DFT results

We ran r²SCAN on Cs₂ZnSbH (P2₁/m, monoclinic) (remark: doubtful) and found that its mean electron effective mass is 0.79 m_e.

We ran WC on MgPb₄Se₅ (C2/m, monoclinic) and found that its mean electron effective mass is 0.19 m_e.

When SnGeB₄O₆F₄ (Cm, monoclinic) is calculated with r2SCAN+rVV10 (remark: doubtful), the mean electron effective mass is 1.41 m_e.

When a sheet of HgPF6Br (P1) (2 layers) is calculated with r2SCAN+D3(BJ), the mean electron effective mass is 0.48 m_e.

When BiGaO₃ (Pnma, orthorhombic) is calculated with N12-SX (remark: doubtful), the mean electron effective mass is 0.80 m_e.

We ran BEEF-vdW on In₂NbVO₈ (I4̄, tetragonal) (remark: doubtful) and found that its mean electron effective mass is 1.44 m_e.

We ran TASK on SbTeCl (P3m1) and found that its mean electron effective mass is 0.22 m_e.

When Ba₂Zr₃O₈ (C2/m, monoclinic) is calculated with r²SCAN, the mean electron effective mass is 1.36 m_e.